* free-standing wurtzite (P6_3mc) AlN(101̄0) slab with 6 cation layers, 3×2 cell, bare, doped with 1 Lu for Al per 92 Å² cell, dopants in the second cation layer: one-shot HSE06 on r2SCAN+rVV10 orbitals and geometries (remark: not checked against measurements; the k-mesh can miss a band edge; 4f levels left out) ionisation energy (face near the dopants) 6.26 eV, ionisation energy (far face) 6.46 eV, electron affinity (face near the dopants) 2.45 eV, electron affinity (far face) 2.64 eV, calculated band gap (counting any surface states) 3.81 eV
* niobium disilicide (NbSi₂) [P6₂22, No. 180], C trapped at a vacancy of Si: PBEsol on rescaled r2SCAN geometries (remark: not checked against measurements) log10 of the vacancies per host atom needed to trap half of the C (100 °C) -24.0, log10 of the vacancies per host atom needed to trap half of the C (400 °C) -13.6, log10 of the vacancies per host atom needed to trap half of the C (800 °C) -8.8
* periclase (magnesia), vacancy-scandium pair (V_{O}–Sc_{Mg}), charge 0, spin 1/2, about C2v symmetry, nucleus: Sc with 5 O at 2.13 to 2.25 Å, part of the defect and with the most spin: PBEsol on HSE06 geometries (remark: not checked against measurements) quadrupole coupling eQVzz/h of ⁴⁵Sc 6.52 MHz
* β-gallia, chlorine-carbon pair (Cl_{O}–C_{O}), charge 0, spin 1/2, on the O site with 3 Ga at a mean 1.91 Å and the O site with 4 Ga at a mean 2.01 Å, about Cs symmetry, nucleus: Cl with 3 Ga at 2.21 to 2.49 Å, part of the defect, 2.92 Å from the atom with the most spin: DD-PBE0 on HSE06 geometries (remark: this charge is never the stable one; the isotropic part lacks core polarization) isotropic ³⁵Cl hyperfine coupling a 1.54 MHz, axial ³⁵Cl hyperfine coupling b (A∥ = a + 2b) 2.38 MHz
* amorphous In-Ga-Zn oxide (In:Ga:Zn = 2:1:2), metal with a share of the trapped electrons at an O vacancy holding one H (charge -1; with two electrons trapped on metals): LAK on r2SCAN geometries (remark: such values missed their lab check, which had only other elements; a learned potential made the glass; most sites may ionize in a larger cell; some sites aren't minima in HSE06; some sites include a lasting rearrangement of the glass; most sites are probably less stable than at charge +1) size of the quadrupole coupling C_Q of ¹¹⁵In (mean over 28 sites where that is In) 267 MHz, size of the quadrupole coupling C_Q of ¹¹⁵In (lowest of 28 sites where that is In) 94 MHz, size of the quadrupole coupling C_Q of ¹¹⁵In (highest of 28 sites where that is In) 462 MHz, scatter (1σ) of the size of the quadrupole coupling C_Q of ¹¹⁵In (over 28 sites where that is In) 87 MHz, size of the quadrupole coupling C_Q of ¹¹⁵In (mean over the 6 sites where it's bonded to 3 O) 323 MHz, size of the quadrupole coupling C_Q of ¹¹⁵In (mean over the 13 sites where it's bonded to 4 O) 257 MHz
* Si2N2O [Cmc21], F on O's site next to O on N's site, charge +1, spin 1/2, about C1 symmetry, nucleus: N with 3 Si at 1.71 to 1.74 Å, 1.71 Å from the atom with the most spin: HSE (remark: this charge is never the stable one) net p spin on the atom (in its PAW sphere) 0.026 electrons
* polar orthorhombic (Pca21) Hf0.5Zr0.5O2, (101) film at -3% biaxial strain, one quasi-random Hf16Zr16O64 cell, uniform polarization reversal with the polar and spacer layers swapping roles: r²SCAN (remark: not checked against measurements) spontaneous polarization (half the charge switched along c) 57.9 μC/cm²
* InGaZnO4 (R3m) with Sc on 11.1% of the Zn sites (1.4×10²¹ cm⁻³), crystal with Ga and Zn in separate layers, periodic array of neutral dopants, at the undoped r2SCAN lattice, no spin-orbit coupling: TASK on r2SCAN geometries (remark: the same calculation in HSE06 missed its lab check) rise of the absorption edge (undoped host with as many electrons in rigid bands) 1.265 eV, optical effective mass (undoped host with as many electrons in rigid bands) 0.476 m_e, unscreened plasma energy (undoped host with as many electrons in rigid bands) 1.99 eV
* monolayer α-In₂Se₃-type Al₂S₂Se whose planes run S, Al, S, Al, Se from the bottom, the polar form is the one with its fourfold metal below, in a form with the polarity reversed, on its own relaxed lattice: r²SCAN (remark: not checked against measurements) energy relative to the polar form 57.25 meV per 5-atom cell
* perovskite NaTaO3, (111) film at +2% biaxial strain, space group P21/c, pseudocubic axes a ≤ b ≤ c, single domain at 0 K and fixed strain: r2SCAN+rVV10 with PBEsol's Born charges and ε∞ (remark: this method missed its lab check; its force constants are noisier than usual; the soft mode is very sensitive to the pseudopotentials) lowest principal static permittivity 168, middle principal static permittivity 259, highest principal static permittivity 377
* structurally amorphous Co₃₅Al₆₅, melt-quenched, begun with parallel moments: GGA-PBEsol (remark: a learned potential made the glass) typical distance from Co to the nearest Co 2.63 Å, typical distance from Co to the nearest Al 2.35 Å, typical distance from Al to the nearest Al 2.60 Å
* bilayer of WSiGeN4 (N-Si-N-W-N-Ge-N from the bottom) on MoSi2N4 in AbBcBbA BaAcAaB stacking, sites lettered from the bottom, anions in capitals, strained to a common lattice: HSE06-D3(BJ) on r2SCAN+rVV10 geometries (remark: not checked against measurements) electrostatic potential step (vacuum above minus below) -562.2 mV
* HfO₂ + 6.25 at.% Ba (cation basis), orthorhombic Pbca, antipolar, with 3.12% of O sites empty to balance the dopant charge, clamped to the polar phase's (111) plane at -2% biaxial strain, in its own lowest orientation, one quasi-random Hf30Ba2O62 cell: r2SCAN+rVV10 (remark: not checked against measurements) shortest edge of the pseudocubic cell 4.957 Å, middle edge of the pseudocubic cell 5.085 Å, longest edge of the pseudocubic cell 5.241 Å
* α-Al2O3 [R-3c], Hf on Al's site next to Hf on Al's site, in its lowest form at each charge: HSE (remark: the supercell may bias an open shell's anisotropy; not checked against measurements) slope of the formation energy with tensile biaxial strain in the (001) plane (charge -1, Fermi level at the valence band top) -670 meV/%, slope of the formation energy with tensile strain under uniaxial stress along [100] (charge -1, Fermi level at the valence band top, minimum over orientations) -271 meV/%, slope of the formation energy with tensile strain under uniaxial stress along [100] (charge -1, Fermi level at the valence band top, maximum over orientations) -215 meV/%
* otherwise clean 2×2 reconstruction of the InP(111)A face, reaction C2H5* → H* + C2H4(g) (β-hydride elimination; the group's β H atom goes to a surface P atom that is bonded to its site) at two bonded surface atoms (In-C2H5 and bare P), 1.80 nm² cell: r2SCAN+rVV10 length of the new H-P bond in the product 1.42 Å
* interstitial H near the interface of SiO2 on Si(001), 2.7 Å into the amorphous SiO2 from interface 1, bonded to 1 O at charge +1, bonded to 1 Si at charge -1: TASK (remark: one site in one model; a metastable level in HSE06; the same calculation in HSE06 missed its lab check) transition level above valence band of Si (0/-1) 0.11 eV